## gas-phase reaction WCl5 + HF → WFCl4 + HCl
transition-state theory on CCSD(T)//PBE0-D3(BJ) results
remark: not checked against measurements; spin-orbit coupling is treated only roughly; the barrier from the reactants' complex may be much higher
log10 of the rate per molecule in s⁻¹ under 100 Pa of the co-reactant (200 °C): 0.7
log10 of the rate per molecule in s⁻¹ under 100 Pa of the co-reactant (300 °C): 1.1
log10 of the rate per molecule in s⁻¹ under 100 Pa of the co-reactant (400 °C): 1.5

## gas-phase reaction SiH3(NEt2) + H2O → SiH2(NEt2)(OH) + H2
transition-state theory on ωB97M-V//PBE0-D3(BJ) results
remark: not checked against measurements; the barrier from the reactants' complex may be much higher
log10 of the rate per molecule in s⁻¹ under 100 Pa of the co-reactant (200 °C): -12.2
log10 of the rate per molecule in s⁻¹ under 100 Pa of the co-reactant (300 °C): -9.8
log10 of the rate per molecule in s⁻¹ under 100 Pa of the co-reactant (400 °C): -8.0

## the gas-phase reaction Y(EtCp)3 + H2O → Y(EtCp)2(OH) + EtCpH
transition-state theory on ωB97M(2)//PBE0-D3(BJ) results
remark: not checked against measurements; the saddle lies below the separated products; the barrier from the reactants' complex may be much higher
log10 of the rate per molecule in s⁻¹ under 100 Pa of the co-reactant (200 °C): 0.4
log10 of the rate per molecule in s⁻¹ under 100 Pa of the co-reactant (300 °C): 0.6
log10 of the rate per molecule in s⁻¹ under 100 Pa of the co-reactant (400 °C): 0.8

## gas-phase reaction Sn(OMe)4 + H2O → Sn(OH)(OMe)3 + MeOH
transition-state theory on ωB97M(2)//PBE0-D3(BJ) results
remark: not checked against measurements; the saddle lies below the separated products; the reactants first form a complex; the barrier from the reactants' complex may be much higher
log10 of the rate per molecule in s⁻¹ under 100 Pa of the co-reactant (200 °C): 3.1
log10 of the rate per molecule in s⁻¹ under 100 Pa of the co-reactant (300 °C): 2.9
log10 of the rate per molecule in s⁻¹ under 100 Pa of the co-reactant (400 °C): 2.9

## gas-phase reaction SbH3 + H2O → SbH2(OH) + H2
transition-state theory on ωB97M(2)//PBE0-D3(BJ) results
remark: not checked against measurements; the barrier from the reactants' complex may be much higher
log10 of the rate per molecule in s⁻¹ under 100 Pa of the co-reactant (200 °C): -16.4
log10 of the rate per molecule in s⁻¹ under 100 Pa of the co-reactant (300 °C): -12.9
log10 of the rate per molecule in s⁻¹ under 100 Pa of the co-reactant (400 °C): -10.4

## gas-phase reaction SiMe3(OEt) + NH3 → SiMe2(NH2)(OEt) + CH4
transition-state theory on ωB97M(2)//PBE0-D3(BJ) results
remark: not checked against measurements; the barrier from the reactants' complex may be much higher
log10 of the rate per molecule in s⁻¹ under 100 Pa of the co-reactant (200 °C): -20.3
log10 of the rate per molecule in s⁻¹ under 100 Pa of the co-reactant (300 °C): -16.3
log10 of the rate per molecule in s⁻¹ under 100 Pa of the co-reactant (400 °C): -13.5

## gas-phase reaction MoOCl3 + SiH4 → Mo(O)HCl2 + SiH3Cl
transition-state theory on ωB97M-V//PBE0-D3(BJ) results
remark: not checked against measurements
log10 of the rate per molecule in s⁻¹ under 100 Pa of the co-reactant (200 °C): -3.6
log10 of the rate per molecule in s⁻¹ under 100 Pa of the co-reactant (300 °C): -2.6
log10 of the rate per molecule in s⁻¹ under 100 Pa of the co-reactant (400 °C): -1.8

## gas-phase reaction SnMe(NMe2)3 + H2O → SnMe(NMe2)2(OH) + HNMe2
transition-state theory on ωB97M(2)//PBE0-D3(BJ) results
remark: not checked against measurements; the barrier from the reactants' complex may be much higher
log10 of the rate per molecule in s⁻¹ under 100 Pa of the co-reactant (200 °C): 1.5
log10 of the rate per molecule in s⁻¹ under 100 Pa of the co-reactant (300 °C): 1.6
log10 of the rate per molecule in s⁻¹ under 100 Pa of the co-reactant (400 °C): 1.8

## the gas-phase reaction Co(MeCp)2 + HF → Co(MeCp)F + MeCpH
transition-state theory on PBE0-D3(BJ) results
remark: not checked against measurements; a ground state's spin is unsure; the products need a change of spin; the barrier from the reactants' complex may be much higher
log10 of the rate per molecule in s⁻¹ under 100 Pa of the co-reactant (200 °C): -5.1
log10 of the rate per molecule in s⁻¹ under 100 Pa of the co-reactant (300 °C): -3.7
log10 of the rate per molecule in s⁻¹ under 100 Pa of the co-reactant (400 °C): -2.7

## the gas-phase reaction GeMe4 + HF → GeMe3F + CH4
transition-state theory on r²SCAN-D4//PBE0-D3(BJ) results
remark: not checked against measurements; the barrier from the reactants' complex may be much higher
log10 of the rate per molecule in s⁻¹ under 100 Pa of the co-reactant (200 °C): -10.4
log10 of the rate per molecule in s⁻¹ under 100 Pa of the co-reactant (300 °C): -8.0
log10 of the rate per molecule in s⁻¹ under 100 Pa of the co-reactant (400 °C): -6.3

## gas-phase reaction AlHMe2 + NH3 → AlHMe(NH2) + CH4
transition-state theory on ωB97M(2)//PBE0-D3(BJ) results
remark: not checked against measurements; the barrier from the reactants' complex may be much higher
log10 of the rate per molecule in s⁻¹ under 100 Pa of the co-reactant (200 °C): -0.2
log10 of the rate per molecule in s⁻¹ under 100 Pa of the co-reactant (300 °C): 0.3
log10 of the rate per molecule in s⁻¹ under 100 Pa of the co-reactant (400 °C): 0.7

## gas-phase reaction ScMe3 + NH3 → ScMe2(NH2) + CH4
transition-state theory on CCSD(T)//PBE0-D3(BJ) results
remark: not checked against measurements; the reactants first form a complex; the barrier from the reactants' complex may be much higher; at the collision or kT/h limit
log10 of the rate per molecule in s⁻¹ under 100 Pa of the co-reactant (400 °C): 6.9

## gas-phase reaction AlEt3 + NH3 → AlEt2(NH2) + C2H6
transition-state theory on PBE0-D3(BJ) results
remark: not checked against measurements; the barrier from the reactants' complex may be much higher
log10 of the rate per molecule in s⁻¹ under 100 Pa of the co-reactant (200 °C): 2.1
log10 of the rate per molecule in s⁻¹ under 100 Pa of the co-reactant (300 °C): 2.2
log10 of the rate per molecule in s⁻¹ under 100 Pa of the co-reactant (400 °C): 2.3

## gas-phase reaction Bi(NEtMe)3 + NH3 → Bi(NH2)(NEtMe)2 + HNEtMe
transition-state theory on CCSD(T)//PBE0-D3(BJ) results
remark: not checked against measurements; the barrier from the reactants' complex may be much higher
log10 of the rate per molecule in s⁻¹ under 100 Pa of the co-reactant (200 °C): -4.8
log10 of the rate per molecule in s⁻¹ under 100 Pa of the co-reactant (300 °C): -3.6
log10 of the rate per molecule in s⁻¹ under 100 Pa of the co-reactant (400 °C): -2.6

## gas-phase reaction InEt2(hmds) + HF → InEtF(hmds) + C2H6, hmds: bis(trimethylsilyl)amido
transition-state theory on ωB97M-V//PBE0-D3(BJ) results
remark: not checked against measurements; the barrier from the reactants' complex may be much higher
log10 of the rate per molecule in s⁻¹ under 100 Pa of the co-reactant (200 °C): 0.5
log10 of the rate per molecule in s⁻¹ under 100 Pa of the co-reactant (300 °C): 0.9
log10 of the rate per molecule in s⁻¹ under 100 Pa of the co-reactant (400 °C): 1.1

## the gas-phase reaction CoCl2(tmeda) + SiH4 → CoHCl(tmeda) + SiH3Cl, tmeda: tetramethylethylenediamine
transition-state theory on r²SCAN-D4//PBE0-D3(BJ) results
remark: not checked against measurements; oxidative addition wasn't searched
log10 of the rate per molecule in s⁻¹ under 100 Pa of the co-reactant (200 °C): -8.7
log10 of the rate per molecule in s⁻¹ under 100 Pa of the co-reactant (300 °C): -6.9
log10 of the rate per molecule in s⁻¹ under 100 Pa of the co-reactant (400 °C): -5.5